amorphous mixed oxide of indium, gallium and zinc in the atomic proportions 1:3:2, Ga atom (bonded to 4 O; 3.04 Å from the defect) at an O vacancy holding one H (charge +1; as H on metal; the missing O was bonded to 1 Ga and 3 Zn; nearest metals Ga at 1.7 Å, Zn at 2.1 Å, Zn at 2.1 Å, Zn at 2.3 Å and Ga at 3.0 Å) / HSE06 on r2SCAN geometries (remark: such values missed their lab check; a learned potential made the glass) / quadrupole coupling C_Q of ⁷¹Ga 16.1 MHz
reaction AlCpI* → Al(Cp)* + I* on Al/Ir-terminated IrAl(110) / rev-vdW-DF2 (remark: the saddle has no imaginary mode on a rigid slab; close to its periodic image, so may depend on the cell's size) / Al-I distance in the transition state (breaking bond) 3.56 Å / net Bader charge on the adsorbate in the transition state 0.41 e / zero-point correction to the forward barrier -0.01 eV
a-Al₂O₃ (7.2 OH/nm²), MoO2Cl2 adsorbed on a full inhibitor layer of benzotriazole (bound by benzotriazole + OH* → C6H4N3* + H2O; 3.6 per nm²), less one molecule per cell,, 1.11 nm² periodic slab, gas held at 10 Pa / transition-state theory on rev-vdW-DF2//r2SCAN+rVV10 (remark: not checked against measurements; one patch of a glass that a learned potential made; the slab has a lower form; with estimated vibrations) / log10 of the equilibrium fractional coverage by the intact molecule, ignoring reactions (400 °C) -5.8
thermal ALD of NiSi on Ni/Si-terminated NiSi(111) from Ni(iPr-amd)2, then Si2Cl6, then H2, doses: 10 Pa for 2 s then 100 Pa for 10 s then 100 Pa for 10 s, with 5 s purges, iPr-amd: N,N'-diisopropylacetamidinate / a mean-field microkinetic model on optB88-vdW//rev-vdW-DF2 (worse than guessing on published processes) (remark: this model missed its lab check; growth from the precursor alone may be false; the precursor already loosens a ligand as it lands; the model has no sink for the precursor's carbon, so any that stays limits growth; self-limited growth, off the film's composition, with solid C favoured) / net Ni growth per cycle (400 °C) 1.5 atoms/nm² / net Si growth per cycle (400 °C) 0.00 atoms/nm²
O vacancy in amorphous In–Zn–O with a cation ratio In:Zn of 5:1, 174-atom supercell, sample 1 / r2SCAN + transition-state theory (remark: a learned potential made the glass; not checked against measurements) / log10 of the defect's diffusivity in cm²/s (charge +2, at 100 °C) -19.0 / log10 of the defect's diffusivity in cm²/s (charge +2, at 200 °C) -15.5 / log10 of the defect's diffusivity in cm²/s (charge +2, at 300 °C) -13.2 / log10 of the defect's diffusivity in cm²/s (charge +2, at 400 °C) -11.6
monoclinic ZrO2 [P21/c], La on Zr's site, charge +1, spin 1, about C1 symmetry, nucleus: O with 1 O at 2.11 Å and 4 Zr at 2.22 to 2.45 Å, 2.11 Å from the atom with the most spin / r2SCAN on HSE06 geometries (remark: a lower, rearranged state exists) / quadrupole coupling eQVzz/h of ¹⁷O -6.57 MHz / net spin on the atom (in its Voronoi cell) 0.424 electrons
bare W(110) surface relative to amorphous HfO₂ with 6.7 OH nm⁻², initial uptake of tetrakis(dimethylamido)hafnium after the inhibitor 1,3-dimethylimidazol-2-ylidene (100 Pa; a layer with a one-molecule gap in each cell wherever it stays), precursor supplied at 10 Pa / transition-state theory on optB88-vdW//r2SCAN+rVV10 (no better than guessing on published processes) (remark: r2SCAN+rVV10 missed its lab check on sticking probabilities; first steps on ideal surfaces, not a film's selectivity; one patch of a glass that a learned potential made; this approach missed its lab check on selectivity; uptake on W(110) is rough) / log10 of the uptake rate on W(110) over that on HfO2 (150 °C) -5.0 / log10 of the uptake rate on W(110) over that on HfO2 (250 °C) -6.1 / log10 of the uptake rate on W(110) over that on HfO2 (350 °C) -6.8
Rh [Fm-3m], cleavage on the (100) plane, cut between atomic planes 1.90 Å apart / DFT (r2SCAN) / traction (at a rigid opening of 0.15 Å) 20.6 GPa / traction (at a rigid opening of 0.3 Å) 31.6 GPa / traction (at a rigid opening of 0.45 Å) 36.0 GPa / traction (at a rigid opening of 0.54 Å) 36.5 GPa / traction (at a rigid opening of 0.6 Å) 36.3 GPa / traction (at a rigid opening of 0.8 Å) 33.2 GPa
CHCC* dissociation into CHC* and C* on Mo(111) / harmonic transition-state theory on RPBE//rev-vdW-DF2 / log10 of the forward rate constant in s⁻¹ (200 °C) 1.7 / log10 of the forward rate constant in s⁻¹ (300 °C) 3.6 / log10 of the forward rate constant in s⁻¹ (400 °C) 5.0 / log10 of the backward rate constant in s⁻¹ (300 °C, per site at unit coverages) 2.6
diamond cubic Si, B interstitial (Bᵢ), spin state with total moment 1 μB for defect charge 0 and 0 μB for defect charge -1 / HSE06 + one-dimensional multiphonon theory (remark: one charge is never the lowest (negative U); from an extrapolated curve; other routes probably dominate; such values missed their lab check badly, and real capture can be far faster) / direct multiphonon capture cross-section at 300 K (hole capture at charge -1) 6.4e-19 cm² / direct multiphonon capture cross-section at 150 K (hole capture at charge -1) 1.1e-20 cm² / direct multiphonon capture cross-section at 450 K (hole capture at charge -1) 7.2e-18 cm² / direct multiphonon capture coefficient at 300 K (hole capture at charge -1) 9.9e-12 cm³/s / activation energy of the capture cross-section near 300 K (hole capture at charge -1) 0.16 eV
Al(N(CH₃)₂)2Cl* → Al(N(CH₃)₂)Cl* + N(CH₃)₂* on the Al/Rh-terminated RhAl(110) surface / optB88-vdW//rev-vdW-DF2 (remark: the same calculation in rev-vdW-DF2 missed its lab check) / activation barrier from the adsorbed reactant 0.73 eV / energy of the transition state relative to the gas-phase reactant -2.17 eV
reaction TiFCl₃(g) + e⁻ → TiFCl₂⁻(g) + Cl(g) / CCSD(T)//ωB97X-D3(BJ) (remark: not checked against measurements; some of this molecule's thresholds have a large triples correction) / thermochemical threshold energy at 0 K 2.28 eV
H₂* on O-precovered Ir(111), 9.7 O nm⁻², periodic surface cell of 1.03 square nanometres / RPBE//rev-vdW-DF2 (remark: the same calculation in rev-vdW-DF2 missed its lab check on clean surfaces; the search may have missed a lower arrangement of the layer) / adsorption energy (negative if bound) 0.02 eV / change in adsorption energy from the clean surface (positive if weaker) -0.01 eV
gadolinium-doped wurtzite GaN (33.3% of cation sites), (0001) film, in-plane biaxial strain +3%, a single quasi-random Ga₃₂Gd₁₆N₄₈ configuration / DFT (PBEsol) (remark: the same calculation in HSE06 missed its lab check; 4f levels left out) / calculated band gap (counting any defect levels) 1.44 eV
Ce-doped polar orthorhombic HfO₂ (Pca2₁) with Ce on 18.8% of cation sites, at zero stress, single quasirandom Hf₂₆Ce₆O₆₄ supercell without domain walls, tensor axes: 1 long axis, 3 along P (P = 0 in fluorite) / hybrid DFT (HSE06) (remark: not checked against measurements) / piezoelectric constant d33 -1.8 pm/V / piezoelectric constant d31 -3.7 pm/V / piezoelectric constant d32 -1.5 pm/V / piezoelectric constant d15 -3.1 pm/V / piezoelectric constant d24 6.6 pm/V / piezoelectric constant d33,f of a clamped film (along c) -3.30 pm/V
gas-phase reaction B(SH)3 → B(SH)2 + SH / a collision-limit estimate on r2SCAN-D4//PBE0-D3(BJ) (remark: not checked against measurements) / log10 of an upper bound on the high-pressure rate constant in s⁻¹ (200 °C) -25.9 / log10 of an upper bound on the high-pressure rate constant in s⁻¹ (300 °C) -18.2 / log10 of an upper bound on the high-pressure rate constant in s⁻¹ (400 °C) -12.9